| compound | symmetry | theory | result |
|---|---|---|---|
| (NO₂)₂Zr₄(NO₃)(PO₄)₂(OH)F₁₀ | P1 | DFT-r2SCAN | bulk modulus B 16 GPa |
| BiFeO3 | P213 | r²SCAN+U, by a search for non-collinear orders | net magnetic moment (non-collinear calculation) 0.00 μB per formula unit |
| Si₂CO₂ | C2 | r²SCAN+rVV10 | theoretical energy gap 4.3 eV |
| CdZn₄O₅ | I4/mmm | DFT-r2SCAN | theoretical energy gap 0.0 eV |